{"compound": "Cu5Ni5Y2", "space_group": "Pmmm", "method": "r2SCAN meta-GGA", "average Bader charge of Y [e]": 1.75, "average Bader charge of Ni [e]": -0.39, "average Bader charge of Cu [e]": -0.31}
{"compound": "C14H32Cl8Fe2N4O6", "space_group": "P-1", "method": "r2SCAN+rVV10", "formation energy relative to the convex hull [meV atom⁻¹]": 143, "cohesive energy [eV/atom]": 4.16, "mass density [g/cm3]": 1.84}
{"compound": "Cu3MnSr2As4", "space_group": "P-4m2", "method": "r2SCAN meta-GGA", "Mn 3d orbital occupancy per atom": 5.6, "DOS-weighted average of E − EF over occupied Mn 3d states [eV]": -3.35, "Cu 3d orbital occupancy per atom": 9.8, "DOS-weighted average of E − EF over occupied Cu 3d states [eV]": -3.24, "As 4s orbital occupancy per atom": 1.8, "DOS-weighted average of E − EF over occupied As 4s states [eV]": -11.31}
{"compound": "TcAg6Cl12", "space_group": "R-3", "method": "r2SCAN+rVV10", "Vzz(Ag) [×10²¹ V/m²]": -3.33, "EFG asymmetry (Ag)": 0.99, "Vzz(Tc) [×10²¹ V/m²]": 0.16, "EFG asymmetry (Tc)": 0.00, "modulus of the technetium nuclear quadrupole coupling e²Qq/h [MHz]": 0.506, "highest Tc NQR frequency [MHz]": 0.084}
{"compound": "RbFe(SO4)2", "space_group": "P-3", "method": "GW (G₀W₀@r2SCAN)", "theoretical band gap [eV]": 4.38}
{"compound": "C8H30N4O24Sc2", "space_group": "P-1", "method": "r2SCAN+rVV10", "Vzz(Sc) [×10²¹ V/m²]": 0.62, "EFG asymmetry (Sc)": 0.79, "modulus of the scandium nuclear quadrupole coupling e²Qq/h [MHz]": 3.31, "highest Sc NQR frequency [MHz]": 0.663}
{"compound": "C4H12BN", "space_group": "P-1", "method": "r2SCAN+rVV10", "Vzz(B) [×10²¹ V/m²]": 1.69, "EFG asymmetry (B)": 0.28, "modulus of the boron nuclear quadrupole coupling e²Qq/h [MHz]": 1.66, "highest B NQR frequency [MHz]": 0.842, "Vzz(N) [×10²¹ V/m²]": -4.01, "EFG asymmetry (N)": 0.52}
{"compound": "In2ZnPt2PdZr3", "space_group": "Amm2", "method": "r2SCAN meta-GGA", "elastic tensor component C44 [GPa]": 67.0, "elastic tensor component C55 [GPa]": 78.7, "elastic tensor component C66 [GPa]": 75.9}
{"compound": "Zn5Ba", "space_group": "Pnma", "method": "r2SCAN meta-GGA", "N_5d(EF) of Ba in states/(eV·Ba atom)": 0.92, "N_3d(EF) of Zn in states/(eV·Zn atom)": 0.007}
{"compound": "Bi2K2CsBr9", "space_group": "P321", "method": "HSE06 hybrid DFT", "theoretical direct band gap [eV]": 3.13, "theoretical energy gap including spin-orbit interaction [eV]": 2.13, "theoretical Eg^dir (with SOC) [eV]": 2.33}
{"compound": "Mg2BaCsF7", "space_group": "P4/mmm", "method": "r2SCAN meta-GGA", "theoretical band gap [eV]": 7.14}
{"compound": "Zn3PtY3Ge2", "space_group": "P-62m", "method": "r2SCAN meta-GGA", "plasma energy ħω_p [eV]": 2.72, "rms Fermi velocity ⟨v_F²⟩^(1/2) [×10⁵ m/s]": 3.89, "product of resistivity and mean free path [×10⁻¹⁶ Ω m²]": 28.8, "minimum plasma frequency [eV]": 2.52, "Drude plasma energy (maximum over directions) [eV]": 3.06, "product of resistivity and electron mean free path along the most favourable axis [×10⁻¹⁶ Ω m²]": 23.4}